First-principles data

| compound | space group | method | mean sound velocity (Debye average) [km/s] | fastest elastic wave speed in any crystal direction [km/s] | speed of the slowest acoustic mode in its slowest direction [km/s] | Z_ac (polycrystalline) [MRayl] | Cahill's glass limit of the phonon thermal conductivity at 300 K [W/(m·K)] |
|---|---|---|---|---|---|---|---|
| iron diboride (FeB2) | Pnma, #62 | DFT (r2SCAN) | 7.15 | 11.30 | 6.08 | 63.6 | 1.94 |
| AgCd2AlSe4 | I-42m, #121 | DFT (r2SCAN) | 1.98 | 4.05 | 1.34 | 20.1 | 0.44 |
| Sc6MoO12 | R-3, #148 | DFT (r2SCAN) | 4.76 | 8.75 | 3.46 | 35.1 | 1.39 |
| Mn2VO5 | C2/c, #15 | r2SCAN+U | 4.09 | 7.68 | 3.39 | 27.5 | 1.21 |
| Sc4C3 | I-43d, #220 | r2SCAN+rVV10 | 4.85 | 7.79 | 4.19 | 29.3 | 1.28 |
| LiTaO2 | P6_3/mmc, #194 | DFT (r2SCAN) | 3.75 | 7.14 | 2.63 | 56.7 | 1.33 |
| InSb(P2O7)2 | Pna2_1, #33 | DFT (r2SCAN) | 4.01 | 6.66 | 3.27 | 22.2 | 1.14 |
| ScAl3N4 | Cm | DFT (r2SCAN) | 5.79 | 10.11 | 4.62 | 32.0 | 1.50 |